Computed values

According to RPBE, Ag substituting for Cu at the Σ5 (210)[001] symmetric tilt grain boundary in fcc Cu (one Ag atom per 0.14 nm² of boundary, pulled along its normal at 0 K with the lateral lattice held, 30-site bicrystal 3.6 Å across at its narrowest with boundaries 12 Å apart, strain counted from the clean bicrystal's length, tension positive) has a σnn(ε = 18%) of 11.3 GPa.